Simulation summary

* Zr6CuSn2 [P-62m]: r²SCAN ħω_p (intraband, unscreened) 3.07 eV, lowest principal unscreened plasma frequency 1.84 eV, position of the lowest plasmon resonance 16.07 eV, solar absorptance αs (opaque) 46 %, luminous transmittance T_lum for a 10 nm thin film 27 %, bandwidth of hyperbolic dispersion 0.00 eV
* BaMg5Ga3 [No. 63]: r²SCAN V/N 24 Å^3/atom
* Y4AsSe3 [No. 65]: r²SCAN V/N 24 Å^3/atom
* FePt [No. 51]: r²SCAN density of states at the Fermi energy 0.52 per eV per atom
* hexagonal FeInO3 [No. 194]: r²SCAN+U band-gap shift per unit pressure -4.2 meV/GPa, calculated band-gap deformation potential dE_g/d ln V 0.79 eV, calculated dE_g^dir/d ln V 0.72 eV, volume scaling exponent of the magnetic moment 0.10, bulk modulus under hydrostatic loading 187 GPa
* Na2ReCl6 [No. 148]: r²SCAN+rVV10 electron effective mass 6.20 m₀
* MnAsO2 [No. 2]: r²SCAN average manganese spin moment with its induced spin polarisation included 4.02 μB
* La7Pt2In2 [No. 44]: r²SCAN ρλ product along the least favorable axis 59.5 ×10⁻¹⁶ Ω m²
* PuO2(SO4) [No. 14]: r²SCAN+U absolute local spin moment on Pu including SOC 1.50 μB, net spin magnetic moment including spin–orbit interaction 1.86 μB per formula unit
* Y4Sb2AsS [No. 10]: r²SCAN+rVV10 ħω_p (intraband, unscreened) 3.64 eV, lowest principal unscreened plasma frequency 3.53 eV, position of the lowest plasmon resonance 0.95 eV, extent of the optically clear region above the plasmon energy 0.00 eV, solar absorptance αs (opaque) 63 %, luminous transmittance T_lum for a 10 nm thin film 43 %
* Er4(Te4O10)(SO4)4 [P-1]: HSE06 (remark: 4f levels left out) calculated bandgap energy 5.2 eV
* YSc5Ag4 [No. 123]: r²SCAN shear modulus μ 32.3 GPa, elastic modulus (E) 84.3 GPa, Poisson coefficient 0.31, ρ_calc 5.71 g/cm^3, bulk modulus under hydrostatic loading 72.7 GPa, AU 0.44
* Y2RuGa6 [P-3m1]: r²SCAN electric field gradient Vzz at Ga -6.05 ×10²¹ V/m², ηQ(Ga) 0.38, absolute value of the nuclear quadrupole coupling constant of gallium 25.0 MHz, highest-frequency Ga NQR line 12.8 MHz
* AlGeSe [R-3m]: r²SCAN+rVV10 shifted to the HSE06 gap calculated absorption onset energy minus bandgap 0.49 eV, optical absorption edge at 10 μm⁻¹ (direct transitions only) 2.86 eV, absorption coefficient at 589 nm from direct transitions 1.4 per μm, ideal PCE at 0.5 μm absorber thickness (direct transitions only) 19.2 %
* MgMo2O7 [No. 14]: r²SCAN bulk modulus 32 GPa
* Ba2CuAu6Sn [C2/m]: r²SCAN absorptive part of the interband relative permittivity at 0.5 eV 65, absorptive part of the interband relative permittivity at 0.75 eV 39, absorptive part of the interband relative permittivity at 1 eV 29, absorptive part of the interband relative permittivity at 1.25 eV 24, absorptive part of the interband relative permittivity at 1.5 eV 18, absorptive part of the interband relative permittivity at 2 eV 15
* KV5Se8 [No. 8]: r²SCAN absolute difference between majority- and minority-spin VBM energies 0.42 eV, spin splitting between the conduction band edges 0.49 eV
* Li2MnGeSe4 [Pmn21]: r²SCAN mean Bader atomic volume of lithium 3.8 Å³, mean Bader atomic volume of manganese 15.7 Å³, mean Bader atomic volume of germanium 15.6 Å³, mean Bader atomic volume of selenium 38.3 Å³
* TlLa(CO3)2 [No. 15]: r²SCAN electric field gradient Vzz at Tl -5.05 ×10²¹ V/m², ηQ(Tl) 0.43, electric field gradient Vzz at La -5.43 ×10²¹ V/m², ηQ(La) 0.98, absolute value of the nuclear quadrupole coupling constant of lanthanum 27.0 MHz, highest-frequency La NQR line 5.20 MHz
* MnAlTeO6 [No. 15]: HSE06 size of the largest magnetic moment inside any manganese atomic sphere 3.44 μB
* Pr3UO6Cl3 [No. 176]: r²SCAN per-atom electron population of the occupied Pr(5d) states 1.2, occupied Pr 5d band center relative to the valence band maximum -3.14 eV, per-atom electron population of the occupied U(6d) states 1.7, occupied U 6d band center relative to the valence band maximum -3.88 eV, per-atom electron population of the occupied U(5f) states 2.4, occupied U 5f band center relative to the valence band maximum -2.37 eV
* thallium jarosite (TlFe3(SO4)2(OH)6): HSE06 calculated bandgap energy 2.7 eV
* LaCu2GaP [No. 107]: r²SCAN bandwidth of hyperbolic dispersion 0.08 eV, mean interband ε″ (800–2500 nm) 24
* Mg5PdSn [P4/mmm]: r²SCAN plasma frequency 5.24 eV, √⟨v_F²⟩ 8.67 ×10⁵ m/s, figure of merit ρ0λ 16.5 ×10⁻¹⁶ Ω m², min. plasma freq. 5.11 eV, maximum plasma frequency 5.48 eV, product of bulk resistivity and mean free path (ρ0λ) along the optimal axis 15.4 ×10⁻¹⁶ Ω m²